Within r²SCAN, chalcostibite CuSbS2 (uniaxial strain ε = +2.4% along [100]) is found to have a calculated bandgap energy of 1.0 eV. In the lab, CuSbS2 (Pnma) shows an optical gap of 1.5 eV (surface oxidised to antimony oxide, optical measurements).